DFT-PBEsol run on CsVTe2 [C2/c] finished: DOS within ~0.2 eV of E_F = 0.640 states/eV per atom, electron spin polarization in an energy window around E_F = -42.21 %, maximum atom-resolved spin moment = 0.526 μB